DFT results

KMnO2 (Pmmn) was studied in r2SCANh, where its maximum local magnetic moment equals 3.27 Bohr magnetons, its saturation magnetization equals 0.00 T and its E(lowest non-FM order) − E(FM) equals -62 meV per magnetic atom.
Within r²SCAN, Li$_{4}$Mg$_{3}$Hg (R3m, #160) is found to have a ΔE$_{f}$ of -0.15 eV/atom.